Simulation summary

Formula & Symmetry & System & Theory & Remark & Result \\
\hline
gas-phase dissociation AlH(NHMe) → AlH + NHMe & - & - & PBE0-D3(BJ)//ωB97X-D3(BJ) & not checked against measurements & bond dissociation energy at 0 K 2.79 eV \\
MoOF3 adsorbed on the Mo (111) facet & - & - & rev-vdW-DF2 & this method missed its lab check; some starts fell apart, so it may be short-lived & adsorption energy (negative if bound) -5.64 eV; formation energy (against Mo(s), HF(g), H2O(g) and H2(g)) -5.57 eV \\
Al(N(CH3)2)2Cl on Al-terminated γ-TiAl(110) & - & - & rev-vdW-DF2 & this method missed its lab check on binding energies & harmonic free energy of adsorption at 10 Pa (200 °C) -1.25 eV; harmonic free energy of adsorption at 10 Pa (300 °C) -0.93 eV; harmonic free energy of adsorption at 10 Pa (400 °C) -0.62 eV \\
WAl5 & P6_322 & W-on-Al antisite defect (W_Al), Wyckoff multiplicity 6, site symmetry .2. & PBEsol + dilute-defect thermodynamics & not checked against measurements & effective (Arrhenius) formation energy at 300 °C (stoichiometric crystal) 1.93 eV; effective (Arrhenius) formation energy at 300 °C (0.2 at.% excess Al) 3.40 eV; effective (Arrhenius) formation energy at 300 °C (0.2 at.% excess W) 0.39 eV \\
H-decorated O vacancy near the interface of amorphous Al2O3 on amorphous InGaZnO4 & - & 2.0 angstroms inside the Al2O3 (amorphous) from interface 1 & HSE & one site in one model; a lower structure may be missing; the passivant doesn't stay bonded at the defect; includes a wider rearrangement of the stack; its depth differs with its charge; not checked against measurements & binding energy (positive if bound) relative to interstitial H 5.2 Å into the amorphous Al2O3 (Fermi level at the VBM of amorphous InGaZnO4) 1.55 eV; binding energy (positive if bound) relative to interstitial H 5.2 Å into the amorphous Al2O3 (Fermi level at the CBM of amorphous InGaZnO4) 1.55 eV \\
bond cleavage in COOH* yielding CO* and OH* on a hexagonal MoSi2(10-11) surface terminated by Si atoms & - & - & harmonic transition-state theory on RPBE//rev-vdW-DF2 & the surface itself rearranges & log10 of the forward rate constant in s⁻¹ (200 °C) 3.1; log10 of the forward rate constant in s⁻¹ (300 °C) 4.9; log10 of the forward rate constant in s⁻¹ (400 °C) 6.1 \\
substrate-free Hf0.5Zr0.5O2 film with a thickness of 8 cation layers, cut parallel to the (011) plane of the polar Pca21 crystal & - & polar axis along c, alternating Hf and Zr planes, 5 H2O adsorbed per 37 Å² surface cell on each side & one-shot HSE06 on r2SCAN+rVV10 orbitals and geometries & this method missed its lab check; some molecules are loosely bound and turn easily; sensitive to the arrangement of H; the k-mesh can miss a band edge & ionisation energy (from the bulk band edge, polarization's positive face) 5.87 eV; ionisation energy (from the bulk band edge, polarization's negative face) 8.63 eV \\
β-silicon nitride & - & Fe on the Si site (Fe_Si), under the most favourable growth conditions for the dopant, Δμ_Fe = 0 eV and Δμ_Si = -1.6 eV relative to the elemental phases & r2SCAN with HSE06 band edges & an unsure finite-size correction; not checked against measurements & formation energy with Fermi level at valence band top (charge -3) 14.77 eV; formation energy with Fermi level at valence band top (charge -4) 20.79 eV \\
Cl-exchanged OH,H-co-terminated Si(100)-(2×1) (one OH and one H per dimer, every OH on the same side of the row) with 2.5 OH per nm² converted to Cl & - & surface area of 1.18 nm² per cell & HSE06//r2SCAN+rVV10 & r2SCAN+rVV10 missed its lab check on level shifts & shift of the vacuum level from the unmodified surface (against the potential deep in the slab) 0.76 eV \\
a-In-Zn-O (cation ratio In:Zn = 1:1) & - & In atom (neighbours O at 2.07, 2.16, 2.20, 2.24, 2.24 and 2.49 Å; nearest metal Zn at 2.89 Å; 3.56 Å from the defect) at interstitial H (charge 0; as H on metal; nearest metals Zn at 1.8 Å, Zn at 1.8 Å, In at 3.6 Å, In at 3.6 Å and Zn at 3.6 Å) & r²SCAN & a learned potential made the glass; this form is never the stable one in HSE06 & net s spin on the atom (in its PAW sphere) -0.001 electrons; net p spin on the atom (in its PAW sphere) -0.001 electrons; net d spin on the atom (in its PAW sphere) 0.000 electrons \\
reaction Ir(EtCp)(cod)* → Ir(cyclo[CCH2CH2CHCHCH2CH2CH])(EtCp)* + H* on Ir(111) precovered with 5.6 NH per nm² & - & 1.61 nm² cell, cod: 1,5-cyclooctadiene & harmonic transition-state theory on rev-vdW-DF2 & this method missed its lab check on clean surfaces' barriers; the layer has a lower arrangement that the search missed; the layer rearranges into a higher form than its reference, and a lower one may exist; the search may have missed a lower arrangement of the layer; may be too fast, as any rise to the separated fragments isn't counted & log10 of the forward rate constant in s⁻¹ (200 °C) 0.7; log10 of the forward rate constant in s⁻¹ (300 °C) 2.9; log10 of the forward rate constant in s⁻¹ (400 °C) 4.4 \\
bare W(110) & - & reaction C4H9* + H2O → C4H10 + OH* at a full inhibitor layer of butanethiol (bound by BuSH → C4H9* + S* + ½ H2; 2.7 per nm²), 1.48 nm² cell & r2SCAN+rVV10 & - & H-C distance at the transition state (a bond that the reaction forms) 1.76 Å; O-H distance at the transition state (a bond that the reaction breaks) 1.01 Å; C-W distance at the transition state (a bond that the reaction breaks, shortest of 4) 2.33 Å; C-W distance at the transition state (a bond that the reaction breaks, longest of 4) 3.75 Å; lower bound on the transition state's imaginary frequency 89 cm-1; zero-point correction to the transition-state energy (relative to the separated reactants) 0.10 eV \\
bond-breaking step that turns adsorbed CH2CCH2 into adsorbed CH2CCH plus hydrogen adatom on Al/Ir-terminated IrAl(110) & - & - & rev-vdW-DF2 & this method missed its lab check & activation barrier from the adsorbed reactant 0.58 eV; energy of the transition state relative to the gas-phase reactant -1.22 eV \\
unsupported (111) nanosheet comprising 5 cationic layers of m-ZrO2 (P21/c) & - & 6 H2O(ads) per side per cell, cell area 49 Å² & r2SCAN+rVV10 & not checked against measurements & effective coordination number in cation layer 1 (counted from the surface, mean of both faces) 6.8; effective coordination number in cation layer 2 (counted from the surface, mean of both faces) 6.6; effective coordination number in cation layer 3 (counted from the surface, mean of both faces) 6.7 \\
wurtzite gallium nitride & P6_3mc & Ni on the Ga site (Ni_Ga), M_tot = 3 μ_B at q = 0, M_tot = 2 μ_B at q = -1 & HSE & such values missed their lab check & relaxation energy (charge 0, from the geometry of charge -1) 0.54 eV; Huang Rhys factor (charge 0, from the geometry of charge -1) 8.6; effective phonon energy (charge 0, along the 0/-1 configuration coordinate) 56 meV; relaxation energy (charge -1, from the geometry of charge 0) 0.55 eV; Huang Rhys factor (charge -1, from the geometry of charge 0) 9.0; effective phonon energy (charge -1, along the 0/-1 configuration coordinate) 55 meV \\
the reaction CH3CH2CHC* → CH3CHCHC* + H* on Si-terminated C49-TiSi2(021) (axes a < c < b) & - & - & rev-vdW-DF2 & not checked against measurements & reaction energy (each species adsorbed separately) -0.22 eV \\
polar orthorhombic (Pca21) ZrO2 with La on 6.25% of the cation sites and compensating vacancies on 1.56% of the O sites, with the dopants filling adjacent cation planes in turn, normal to the polar phase's b axis & - & Zr30La2O63 cell relaxed to zero stress, spatially uniform P reversal passing through the tetragonal configuration & HSE06 on r2SCAN+rVV10 geometries & - & calculated band gap (at the transition state) 5.2 eV \\
gas-phase dissociative ionization e⁻ + IrCp(CO)(N2) → IrCp(CO)⁺ + N2 + 2 e⁻ & - & - & r2SCAN-D4//ωB97X-D3(BJ) & not checked against measurements & thermochemical threshold energy at 0 K 8.60 eV \\
a-Ga2O3 & - & O atom (bonded to 3 Ga; 3.17 Å from the defect) at an O vacancy holding two H (charge +2; as one H on metal and a hydroxyl; the missing O was bonded to 3 Ga; nearest metals Ga at 1.8 Å, Ga at 1.9 Å, Ga at 2.2 Å, Ga at 2.8 Å and Ga at 2.9 Å) & r²SCAN & such values missed their lab check; a learned potential made the glass; the sign means little, as η is near 1 & quadrupole coupling C_Q of ¹⁷O 5.46 MHz; field-gradient asymmetry η 0.94 \\
elementary step MoO2(NH3)Cl* → MoO2(NH2)Cl* + H* on β-Mo2N(001) (Mo/N termination) & - & - & harmonic transition-state theory on optB88-vdW//rev-vdW-DF2 & the same calculation in rev-vdW-DF2 missed its lab check on barriers & log10 of the forward rate constant in s⁻¹ (200 °C) 7.7; log10 of the forward rate constant in s⁻¹ (300 °C) 8.4; log10 of the forward rate constant in s⁻¹ (400 °C) 9.0; log10 of the backward rate constant in s⁻¹ (300 °C, per site at unit coverages) -1.1 \\
copper & Fm-3m & H interstitial defect (H_i), 108 atoms in the defect-free supercell & r²SCAN & not checked against measurements & site preference energy (by which it's more stable than H off-centre on a vacant Cu site, with any replaced atom going to the bulk) 0.87 eV \\
reaction of NH3 with Si(OH)2F–OSiH3 (model compound for SiO2) that cleaves the Si–O linkage in aqueous solution & - & associative pathway, 3 additional explicit waters, etchant concentration 1 mol/L & DLPNO-CCSD(T)/CBS//B3LYP-D4 plus ωB97M-V/SMD solvation & this method missed its lab check & Gibbs energy of the third intermediate relative to the separated reactants (adduct, 25 °C) 90.7 kJ/mol; Gibbs energy of the fourth transition state relative to the separated reactants (Si-O breaks, 25 °C) 95.7 kJ/mol; Gibbs energy of the product complex relative to the separated reactants (25 °C) 35.9 kJ/mol \\
amorphous InGaZnO_x (In/Ga/Zn molar ratio 10/1/1) & - & O atom (neighbours In at 2.11 Å (which has 6 O), In at 2.12 Å (4 O), Zn at 2.13 Å (4 O), In at 2.28 Å (3 O); 3.35 Å from the defect) at an O vacancy (charge 0; the missing O was bonded to 3 In; nearest metals In at 1.3 Å, In at 1.9 Å, In at 2.5 Å, In at 3.6 Å and In at 3.6 Å) & r2SCAN ΔSCF & not checked against measurements; a learned potential made the glass; includes a lasting rearrangement of the glass & core-level O 1s binding-energy shift (relative to its element's mean in the defect-free film) 0.49 eV \\
amorphous InGaZnO_x (In/Ga/Zn molar ratio 5/1/6) & - & Zn atom (bonded to 5 O; 2.98 Å from the defect) at interstitial H (charge -1; as H on metal; nearest metals In at 1.9 Å, Zn at 1.9 Å, Zn at 3.0 Å, In at 3.1 Å and In at 3.3 Å) & r²SCAN & such values missed their lab check; a learned potential made the glass; usually not the lowest form at this charge; the sign means little, as η is near 1 & quadrupole coupling C_Q of ⁶⁷Zn -19.4 MHz; field-gradient asymmetry η 0.90 \\